Simulation summary

formula  system  functional  remark  mean reaction energy per molecule [eV]  reaction energy of putting back the most weakly held molecule [eV]
Ru(0001) (clean surface)  full inhibitor layer of C6H6 (bound by C6H6 → C6H6*), 1.57 nm² supercell, coverage of 2.5 molecules/nm²  optB88-vdW//r2SCAN+rVV10  r2SCAN+rVV10 missed its lab check on layers' densities and losses  -1.84  -1.54
Mo(110) (clean surface)  full inhibitor layer of trimethoxy(propyl)silane (bound by Si(nPr)(OMe)3 → SiC5H13O2* + CH2O* + ½ H2), 1.54 nm² supercell, coverage of 2.0 molecules/nm²  optB88-vdW//r2SCAN+rVV10  r2SCAN+rVV10 missed its lab check on layers' densities and losses; the first product reacted further  -2.14  -2.04
non-crystalline SiO2 with 4.1 surface OH groups per square nanometer  full inhibitor layer of FC6H4NH2 (bound by FC6H4NH2 + OH* → C6H5NF* + H2O), 1.45 nm² supercell, coverage of 3.4 molecules/nm²  r2SCAN+rVV10  this method missed its lab check on layers' densities and losses; one patch of a glass that a learned potential made; the full layer is unfavourable at 200 °C and 100 Pa; the slab has a lower form; this layer may not form  0.19  0.33
bare TiN(100)  full inhibitor layer of trimethoxy(phenyl)silane (bound by SiPh(OMe)3 → SiC8H11O2* + CH3O*), 1.78 nm² cell, 1.1 molecules per nm²  r2SCAN+rVV10  this method missed its lab check on layers' densities and losses; the full layer's count is a toss-up  -2.18  -2.31
NH2/NH-terminated amorphous Si3N4 (4.3 NH2/nm², 4.3 NH/nm²)  full inhibitor layer of butyltrihydroxysilane (bound by Si(nBu)(OH)3 + NH2* → SiC4H11O3* + NH3), 1.16 nm² supercell, coverage of 3.4 molecules/nm²  optB88-vdW//r2SCAN+rVV10  r2SCAN+rVV10 missed its lab check on layers' densities and losses; one patch of a glass that a learned potential made; the slab has a lower form  -1.66  -1.82
non-crystalline HfO2 with 6.7 surface OH groups per square nanometer  full inhibitor layer of pyrrole (bound by pyrrole + OH* → C4H4N* + H2O), 1.19 nm² supercell, coverage of 3.3 molecules/nm²  HSE06-D3(BJ)//r2SCAN+rVV10  r2SCAN+rVV10 missed its lab check on layers' densities and losses; one patch of a glass that a learned potential made; the full layer is unfavourable at 200 °C and 100 Pa  0.34  0.41